Compound & Case & Functional & Remark & Result \\
\hline
hydrogenated amorphous silicon carbide (SiC:H) with 42% H (modelled as Si40C44H60) & reaction Si-CH3 + NH3 → Si-NH2 + CH4 of one molecule with one Si-CH3 bond, at one 1.88 Å bond picked as typical, with the attacked Si bonded to 4 C, and the leaving C to 3 H and 1 Si at angles of 106°, 108° and 120° to the bond, with the molecule beside it, before it reacts & r2SCAN+rVV10 & the glass is a bond-switching model & partial charge of the attacked silicon from Bader analysis 2.78 e; Bader charge q(C) of the leaving atom -0.73 e; Bader effective charge of the N atom originating from the molecule -1.20 e; Bader charge on the transferred H atom 0.40 e \\
Si$_{27}$C$_{18}$O$_{45}$H$_{54}$ model of organosilicate glass (SiCOH) with a methyl-to-silicon ratio of 2:3 & reaction Si-O + HCl → Si-Cl + H-O of one molecule with one Si-O bond, in the cleavage product of one 1.65 Å bond selected for a low saddle-point energy, between the attacked Si (bonded to 3 O, 1 C) and the leaving O (bonded to 2 Si, bond angle 127°) & r2SCAN+rVV10 & the glass is a bond-switching model & partial charge of the attacked silicon from Bader analysis 3.08 e; Bader charge q(O) of the leaving atom -1.46 e; Bader effective charge of the Cl atom originating from the molecule -0.77 e; Bader charge on the transferred H atom 0.63 e \\
FSG (SiOF) with 7 at.% F (modeled as Si$_{36}$F$_8$O$_{68}$) & reaction Si-F + NH3 → Si-NH2 + HF of one molecule with one Si-F bond, at one 1.58 Å bond picked for a low transition state, with the attacked Si bonded to F at 1.58, O at 1.60, O at 1.61 and O at 1.62 Å, and the leaving F to Si at 1.58 Å, the 1st of 2 such, in the product & r2SCAN+rVV10 & the glass is a bond-switching model & partial charge of the attacked silicon from Bader analysis 3.23 e; Bader effective charge of the N atom originating from the molecule -1.63 e \\
hydrogenated amorphous silicon carbonitride (SiCN:H) with 39% H (modelled as Si36N22C28H54) & reaction Si-H + HCl → Si-Cl + H2 of one molecule with one Si-H bond, at one 1.5 Å bond picked for a low transition state, with the attacked Si bonded to 1 H, 2 N and 1 C, and the leaving H to 1 Si, in the product & r2SCAN+rVV10 & the glass is a bond-switching model & partial charge of the attacked silicon from Bader analysis 2.97 e; Bader effective charge of the Cl atom originating from the molecule -0.79 e \\
SiOₓ (amorphous, x = 1.5, cell formula Si$_{44}$O$_{66}$) & reaction Si-Si + H2O → Si-OH + H-Si of one molecule with one Si-Si bond, at one 2.31 Å bond picked as typical, with the attacked Si bonded to 1 O and 3 Si, and the leaving Si to 3 O and 1 Si at angles of 105°, 111° and 116° to the bond, before the molecule comes & r2SCAN+rVV10 & the glass is a bond-switching model & partial charge of the attacked silicon from Bader analysis 1.27 e; Bader charge q(Si) of the leaving atom 2.32 e \\
amorphous SiO2 of low density & reaction Si-O + H2O → Si-OH + H-O of one molecule with one Si-O bond, at one 1.63 Å bond picked as typical, with the attacked Si bonded to 4 O, and the leaving O to 2 Si at an angle of 136° to the bond, before the molecule comes & r2SCAN+rVV10 & the glass is a bond-switching model & partial charge of the attacked silicon from Bader analysis 3.26 e; Bader charge q(O) of the leaving atom -1.63 e \\
Si$_{32}$C$_{16}$O$_{48}$H$_{32}$ supercell representing OSG (SiCOH) with one CH$_2$ bridge per three oxygen bridges & reaction Si-O + H2O → Si-OH + H-O of one molecule with one Si-O bond, product of attack on Si bonded to 2 O and 2 C at one representative 1.63 Å bond, displacing O bonded to 2 Si at 145° to that bond & r2SCAN+rVV10 & the glass is a bond-switching model & partial charge of the attacked silicon from Bader analysis 3.01 e; Bader charge q(O) of the leaving atom -1.48 e; Bader effective charge of the O atom originating from the molecule -1.46 e; Bader charge on the transferred H atom 0.66 e \\
glassy Si$_3$N$_4$ & reaction Si-N + HF → Si-F + H-N of one molecule with one Si-N bond, product of attack at the Si of one SiN4 unit, on a typical 1.75 Å bond whose leaving N was shared by 3 Si at 113° and 123° to it & r2SCAN+rVV10 & a learned potential made the glass; other bonds change too; the molecule splits at another bond first; the attacked bond doesn't fully break & partial charge of the attacked silicon from Bader analysis 3.12 e; Bader charge q(N) of the leaving atom -2.03 e; Bader effective charge of the F atom originating from the molecule -0.91 e; Bader charge on the transferred H atom 0.46 e \\
SiOₓ (amorphous, x = 1.75, cell formula Si$_{40}$O$_{70}$) & reaction Si-O + NH3 → Si-NH2 + H-O of one molecule with one Si-O bond, at one 1.63 Å bond picked as typical, with the attacked Si bonded to 3 O and 1 Si, and the leaving O to 2 Si at an angle of 144° to the bond, in the product & r2SCAN+rVV10 & the glass is a bond-switching model; other bonds change too & partial charge of the attacked silicon from Bader analysis 2.39 e; Bader charge q(O) of the leaving atom -1.45 e; Bader effective charge of the N atom originating from the molecule -1.63 e; Bader charge on the transferred H atom 0.64 e \\
hydrogenated amorphous silicon nitride (SiN:H) with 20% H (modelled as Si44N62H26) & reaction Si-N + H2O → Si-OH + H-N of one molecule with one Si-N bond, at one 1.74 Å bond picked for a low transition state, with the attacked Si bonded to 4 N, and the leaving N to 1 H and 2 Si at angles of 115° and 124° to the bond, with the molecule beside it, before it reacts & r2SCAN+rVV10 & the glass is a bond-switching model & partial charge of the attacked silicon from Bader analysis 3.12 e; Bader charge q(N) of the leaving atom -1.96 e; Bader effective charge of the O atom originating from the molecule -1.38 e; Bader charge on the transferred H atom 0.67 e \\
amorphous Si2N2O & reaction Si-O + HBr → Si-Br + H-O of one molecule with one Si-O bond, at one 1.63 Å bond picked for a low transition state and for a low product, with the attacked Si bonded to 3 O and 1 N, and the leaving O to 2 Si at an angle of 120° to the bond, before the molecule comes & r2SCAN+rVV10 & a learned potential made the glass & partial charge of the attacked silicon from Bader analysis 3.19 e; Bader charge q(O) of the leaving atom -1.62 e \\
amorphous hydrogenated silicon carbonitride (a-SiCN:H) containing 21 at.% hydrogen (Si$_{46}$N$_{32}$C$_{26}$H$_{28}$ model) & reaction Si-H + NH3 → Si-NH2 + H2 of one molecule with one Si-H bond, at one 1.48 Å bond picked as typical, with the attacked Si bonded to 1 H, 1 N and 2 C, and the leaving H to 1 Si, in the product & r2SCAN+rVV10 & the glass is a bond-switching model & partial charge of the attacked silicon from Bader analysis 2.91 e; Bader effective charge of the N atom originating from the molecule -1.64 e \\
hydrogenated amorphous silicon, with 10% H (modelled as H12Si108) & reaction Si-H + H2 → Si-H + H2 of one molecule with one Si-H bond, at one 1.5 Å bond picked as typical, with the attacked Si bonded to H at 1.50, Si at 2.33, Si at 2.35 and Si at 2.48 Å, and the leaving H to 1 Si, at the transition state & r2SCAN+rVV10 & a learned potential made the glass; other bonds change too & partial charge of the attacked silicon from Bader analysis 0.71 e; Bader charge q(H) of the leaving atom -0.31 e; Bader charge on the attacking H atom of the molecule -0.46 e; Bader charge on the transferred H atom 0.07 e \\
amorphous Si$_{42}$C$_{10}$O$_{64}$ cell representing H-free SiOC with 9 at.% C & reaction Si-O + NH3 → Si-NH2 + H-O of one molecule with one Si-O bond, transition state for one representative 1.66 Å bond, attacked Si coordinated to 3 O and 1 C, leaving O coordinated to 2 Si at 129° to that bond & r2SCAN+rVV10 & the glass is a bond-switching model & partial charge of the attacked silicon from Bader analysis 3.10 e; Bader charge q(O) of the leaving atom -1.53 e; Bader effective charge of the N atom originating from the molecule -1.59 e; Bader charge on the transferred H atom 0.58 e \\
OSG (SiCOH) with one methyl group per three Si atoms (modeled as Si$_{30}$C$_{10}$O$_{55}$H$_{30}$) & reaction Si-CH3 + HCl → Si-Cl + CH4 of one molecule with one Si-CH3 bond, final state of the reaction at one representative bond, initial d(Si–C) = 1.84 Å, attacked Si bound to 3 O + 1 C, leaving C to 3 H + 1 Si, initial angles to the bond at C = 107°, 113°, 114° & r2SCAN+rVV10 & the glass is a bond-switching model & partial charge of the attacked silicon from Bader analysis 3.20 e; Bader effective charge of the Cl atom originating from the molecule -0.76 e \\
silicon-rich hydrogenated amorphous silicon nitride (SiN:H) with 13% H (modelled as Si52N56H16) & reaction Si-N + HF → Si-F + H-N of one molecule with one Si-N bond, at one 1.79 Å bond picked for a low product, with the attacked Si bonded to 3 N and 1 Si, and the leaving N to 3 Si at angles of 111° and 128° to the bond, in the product & r2SCAN+rVV10 & the glass is a bond-switching model & partial charge of the attacked silicon from Bader analysis 2.16 e; Bader charge q(N) of the leaving atom -1.96 e; Bader effective charge of the F atom originating from the molecule -0.89 e; Bader charge on the transferred H atom 0.45 e \\